DFT results

r2SCAN meta-GGA gives La9Co2In3 (space group P-3m1) an average atomic basin volume of lanthanum from Bader analysis of 28.2 Å3, an average atomic basin volume of cobalt from Bader analysis of 19.8 Å3 and an average atomic basin volume of indium from Bader analysis of 47.9 Å3.
r2SCAN meta-GGA gives Pt5Sn2 (space group P4/mmm) a B0 of 193 GPa.
r2SCAN+rVV10 gives CaLa2O2 (space group I4/mmm) a resistivity–mean free path product along the worst axis of 75.7 ×10⁻¹⁶ Ω m² and a transport spin polarisation of -24 %.
r2SCAN+rVV10 predicts that C18H48Si4Sn (space group R3) has an elastic modulus c15 of 0.7 GPa.
r2SCAN meta-GGA predicts that KGdO2 (space group R-3m) has an electric field gradient (EFG) Vzz at potassium nuclei of -3.52 ×10²¹ V/m², a η of the EFG at K of 0.00, an unsigned quadrupole coupling constant (QCC) of K of 5.13 MHz, a position of the highest-frequency peak in the potassium NQR spectrum of 2.57 MHz, an electric field gradient (EFG) Vzz at gadolinium nuclei of 17.7 ×10²¹ V/m² and a η of the EFG at Gd of 0.00.
r2SCAN meta-GGA gives La3ThPa2N6 (space group C2/m) a ΔEf of -1.7 eV atom⁻¹.
In the lab, Mn2TeO6 (P42/mnm) shows a density of 5.72 g/cm³ (trirutile, powder, X-ray density). r2SCAN+U predicts that inverse trirutile Mn2TeO6 (space group P42/mnm) has a modulus of rigidity of 74.2 GPa, a Young's modulus of 195 GPa, a Poisson ratio (ν) of 0.31, a crystallographic density Dx of 5.61 g/cm^3, a bulk modulus of 169 GPa and a universal elastic anisotropy index of 1.8.
HSE06 hybrid DFT gives Pb3Cr2(PO4)4 (space group P21/c) a magnitude of the largest Cr magnetic moment within atomic spheres of 2.45 μB.